With CCSD(T)//ωB97X-D3(BJ), we obtain for the dissociation of InCl(NH2)2 into In(NH2)2 and Cl in the gas phase (remark: not checked against measurements) a bond dissociation energy at 0 K of 4.06 eV. With LAK ΔSCF on r2SCAN geometries, we obtain for a metal with a share of the trapped electrons at interstitial H (charge -1; with two electrons trapped on metals) in amorphous InGaZnO4 quenched at 3 K/ps (remark: not checked against measurements; a learned potential made the glass; without the cell's charged background, about 0.2 eV higher per unit of positive charge; some sites may ionize in a larger cell; most sites include a lasting rearrangement of the glass; most sites are probably less stable than at charge +1) a Ga 2p XPS binding-energy shift from the element's average in the defect-free film (mean over 10 Ga-occupied sites) of -0.48 eV, a minimum Ga 2p core-level shift (CLS) across 10 Ga sites, referenced to the mean Ga binding energy in the defect-free film of -1.20 eV, a ΔBE(Ga 2p) relative to the Ga mean in the defect-free film (max of 10 Ga sites) of -0.12 eV, a Zn 2p XPS binding-energy shift from the element's average in the defect-free film (mean over 5 Zn-occupied sites) of -0.06 eV, a minimum Zn 2p core-level shift (CLS) across 5 Zn sites, referenced to the mean Zn binding energy in the defect-free film of -0.25 eV and a ΔBE(Zn 2p) relative to the Zn mean in the defect-free film (max of 5 Zn sites) of 0.06 eV. Calculations on substrate-free 1L-InSe with one adsorbed K atom with r2SCAN+rVV10 (remark: a shallow level, mostly set by the cell's size; depends on the cell's size; such values missed their lab check) yield a (+1/0) level relative to the valence band maximum of 1.73 eV, a (+1/0) level's depth below the conduction band minimum of 0.34 eV and a Fermi-level position of the +1/0 charge-state transition, with the vacuum level as zero of -4.54 eV. With r2SCAN-D4//ωB97X-D3(BJ), we obtain for the gas-phase ion-pair formation e⁻ + GeFBr2 → GeBr2⁺ + F⁻ + e⁻ (remark: not checked against measurements) a thermochemical reaction threshold ΔE(0 K) of 9.65 eV.